Compound & Space group & Functional & Mean atomic volume [Å3/atom] \\
\hline
Zr7TaCo2Ni2 & Cmm2 & r²SCAN & 17.8 \\
Y$_5$PdIn$_4$ & P4/mmm & GGA-PBEsol & 24.6 \\